First-principles data

Fe$_{3}$Hf$_{2}$Ru$_{3}$Si$_{3}$Ti in No. 44; GGA-PBEsol (remark: doubtful: the gap is so narrow that the bands may be inverted); m$_{h}$* (harmonic average over directions): 0.203 mₑ
CuF$_{2}$K in No. 122; r²SCAN; m$_{h}$* (harmonic average over directions): 5.302 mₑ
Ga3In2As4Sb in Cm; AK13; m$_{h}$* (harmonic average over directions): 0.120 mₑ
KSe$_{4}$TaTl$_{2}$ in No. 121; N12; m$_{h}$* (harmonic average over directions): 0.586 mₑ; shear modulus (VRH average): 7.18 GPa; modulus of elasticity (Hill average): 18.99 GPa; elastic modulus C$_{11}$: 46.31 GPa; elastic modulus C$_{12}$: 7.03 GPa; elastic modulus C$_{13}$: 7.54 GPa
AlVO$_{4}$ (aluminium orthovanadate) in No. 12; r²SCAN (remark: doubtful); m$_{h}$* (harmonic average over directions): 3.303 mₑ
Ag$_{2}$AsNbO$_{6}$ in No. 2; r²SCAN; m$_{h}$* (harmonic average over directions): 2.776 mₑ
AgPSr$_{2}$ in No. 166; mBJ; m$_{h}$* (harmonic average over directions): 2.376 mₑ
AlInS$_{2}$ in No. 15; GGA-PBEsol; m$_{h}$* (harmonic average over directions): 0.506 mₑ; shear modulus (VRH average): 11.13 GPa; modulus of elasticity (Hill average): 28.85 GPa; ν (Hill average): 0.296; polycrystalline longitudinal sound velocity: 3.234 km/s
Ba2Al3GaTe8 in P-42m; r²SCAN; m$_{h}$* (harmonic average over directions): 0.671 mₑ; frequency of the highest optical mode at Γ in the computed cell: 356.4 cm-1; enthalpy of mixing ΔH$_{mix}$ from the P4/nbm end members BaAl$_{2}$Te$_{4}$ and BaGa$_{2}$Te$_{4}$: 0.198 meV/atom
Ca$_{2}$LaNbO$_{6}$ in No. 87; r²SCAN+rVV10 (remark: doubtful); m$_{h}$* (harmonic average over directions): 1.571 mₑ
CaAg2Se2 in P-3m1; GGA-PBEsol; m$_{h}$* (harmonic average over directions): 0.196 mₑ; shear modulus (VRH average): 24.30 GPa; modulus of elasticity (Hill average): 64.36 GPa; elastic modulus C$_{11}$: 96.77 GPa; elastic modulus C$_{12}$: 48.41 GPa
HfS$_{3}$Se$_{5}$Sn$_{3}$ in No. 156; rVV10; m$_{h}$* (harmonic average over directions): 0.679 mₑ; shear modulus (VRH average): 19.02 GPa; modulus of elasticity (Hill average): 48.37 GPa; elastic modulus C$_{11}$: 105.6 GPa; elastic modulus C$_{12}$: 28.59 GPa
BeCdHg$_{3}$Te$_{5}$ in No. 1; GGA-PBEsol (remark: doubtful: the gap is so narrow that the bands may be inverted); m$_{h}$* (harmonic average over directions): 0.071 mₑ
Cl$_{2}$HIRb$_{4}$ in No. 65; r²SCAN (remark: doubtful); m$_{h}$* (harmonic average over directions): 4.416 mₑ
AuBi$_{2}$K$_{4}$Rb in No. 166; r²SCAN; m$_{h}$* (harmonic average over directions): 0.665 mₑ
CoH$_{6}$Lu in No. 166; WC; m$_{h}$* (harmonic average over directions): 0.292 mₑ
O$_{6}$SbScSr$_{2}$ in No. 148; GGA-PBEsol (remark: doubtful); m$_{h}$* (harmonic average over directions): 2.292 mₑ
C$_{7}$Hf$_{3}$Si$_{4}$ in No. 160; GGA-PBEsol (remark: doubtful); m$_{h}$* (harmonic average over directions): 2.208 mₑ
AgBr$_{4}$H$_{2}$Rb in No. 23; GGA-PBEsol (remark: doubtful); m$_{h}$* (harmonic average over directions): 1.699 mₑ
PbZnTe2 in P3m1; MVS; m$_{h}$* (harmonic average over directions): 0.333 mₑ
GaTaO$_{4}$ (gallium orthotantalate) in No. 65; WC; m$_{h}$* (harmonic average over directions): 1.859 mₑ
Ba$_{3}$CdMg$_{2}$O$_{6}$ in No. 5; rSCAN (remark: doubtful); m$_{h}$* (harmonic average over directions): 5.623 mₑ
CsI$_{6}$LaTl$_{2}$ in No. 146; r²SCAN; m$_{h}$* (harmonic average over directions): 0.884 mₑ
Al$_{4}$InP$_{5}$ in No. 8; r²SCAN; m$_{h}$* (harmonic average over directions): 0.385 mₑ; frequency of the highest optical mode at Γ in the computed cell: 444.1 cm-1